Simulation summary

Q: What does DFT (r2SCAN) give for Ag<sub>2</sub>HgSiSTe<sub>3</sub> (Cm)?
A: The calculated energy band gap is 0.65 eV.